Calculations on a sheet of TaSnPt2Se8 in Pm (1 layer) with optPBE-vdW yield an electronic DOS in a window of about ±0.2 eV centered on the Fermi energy of 0.292 states/eV per atom.